formula, space group, method, magnetic moment [μB/atom]
CsFe₂Cl₇, I4/mmm, r2SCAN+U+rVV10, 0.0
K₂PtO₂, Immm, r2SCAN+rVV10, 0.0